ωB97M-V//ωB97X-D3(BJ) run on the gas-phase dissociation GaMe(SMe)⁺ → Ga(SMe)⁺ + CH3 (remark: not checked against measurements) finished: energy change on dissociation at 0 K = 3.02 eV